Calculated properties

TaFePt2 in I4/mmm
functional: PBEsol+DMFT
maximum PM-phase persistent d-shell moment: 2.066 μB
largest instantaneous d-shell moment m_inst: 2.450 μB

tetragonal Cu2STe in I-42d, #122, neutral vacant S site (VS), supercell of 32 atoms
functional: PBEsol+DMFT
maximum PM-phase persistent d-shell moment: 0.009 μB
largest instantaneous d-shell moment m_inst: 0.421 μB

cubic TiVCoAl in F-43m, #216, (110) surface, d_slab = 4.2 Å
functional: PBEsol+DMFT
maximum PM-phase persistent d-shell moment: 2.841 μB
largest instantaneous d-shell moment m_inst: 3.160 μB

cubic MnRhCoSi in F-43m, #216
functional: PBEsol+DMFT
maximum PM-phase persistent d-shell moment: 3.614 μB
largest instantaneous d-shell moment m_inst: 3.759 μB

CoFe3PtNi3 in Cm
functional: PBEsol+DMFT
maximum PM-phase persistent d-shell moment: 2.215 μB
largest instantaneous d-shell moment m_inst: 2.586 μB

cubic HfCoNiGa in F-43m, #216
functional: PBEsol+DMFT
maximum PM-phase persistent d-shell moment: 0.496 μB
largest instantaneous d-shell moment m_inst: 1.462 μB

hexagonal Mn6Ge2P in P-62m, #189, (10-10) surface, d_slab = 5.5 Å
functional: PBEsol+DMFT
maximum PM-phase persistent d-shell moment: 3.522 μB
largest instantaneous d-shell moment m_inst: 3.665 μB

D03-ordered triiron aluminide
functional: PBEsol+DMFT
maximum PM-phase persistent d-shell moment: 2.297 μB
largest instantaneous d-shell moment m_inst: 2.598 μB

orthorhombic Fe3AuO in Cmcm, #63
functional: PBEsol+DMFT
maximum PM-phase persistent d-shell moment: 2.857 μB
largest instantaneous d-shell moment m_inst: 2.980 μB

monoclinic V2IrTe6 in C2/m, #12
functional: PBEsol+DMFT
maximum PM-phase persistent d-shell moment: 1.795 μB
largest instantaneous d-shell moment m_inst: 2.437 μB
quasiparticle mass enhancement 1/Z: 3.643

CaNiPN, (100) film, about 7 Å thick (on the ordered crystal's own axes)
functional: PBEsol+DMFT
maximum PM-phase persistent d-shell moment: 0.024 μB
largest instantaneous d-shell moment m_inst: 0.769 μB
quasiparticle mass enhancement 1/Z: 1.026

Y2MnPt3Si4 in P-4m2
functional: PBEsol+DMFT
maximum PM-phase persistent d-shell moment: 1.213 μB
largest instantaneous d-shell moment m_inst: 2.266 μB

L10 CoNi in P4/mmm, #123, (110) surface, d_slab = 6.9 Å
functional: PBEsol+DMFT
maximum PM-phase persistent d-shell moment: 1.640 μB
largest instantaneous d-shell moment m_inst: 1.875 μB

monoclinic HfSnPt2Se8 in P2/m, #10, Cr at the Pt position (CrPt) (site 2 of 2), on 1 of 4 sublattice sites
functional: PBEsol+DMFT
maximum PM-phase persistent d-shell moment: 3.215 μB
largest instantaneous d-shell moment m_inst: 3.442 μB

Sc2TiMnSi2 in P-4m2, (001) surface, 7.0 Å film
functional: PBEsol+DMFT
maximum PM-phase persistent d-shell moment: 1.198 μB
largest instantaneous d-shell moment m_inst: 2.283 μB
quasiparticle mass enhancement 1/Z: 2.232

triclinic RuAgO4 in P-1, #2, (010) surface, d_slab = 4.8 Å
functional: PBEsol+DMFT
maximum PM-phase persistent d-shell moment: 0.198 μB
largest instantaneous d-shell moment m_inst: 1.641 μB